Computed values

Nb5Ti (#65) by SevenNet-l3i5 (machine-learned potential) (remark: doubtful: it relaxed to a cell whose proportions differ from the given one's by over 8%) → lowest optical-branch frequency at the BZ center (negative for an imaginary mode) 86.41 cm⁻¹
Al2CaO4 (#11), uniaxial [100] strain of +1.2% by DFT (r2SCAN) (remark: without LO-TO splitting) → highest optical phonon frequency at Γ 761 cm⁻¹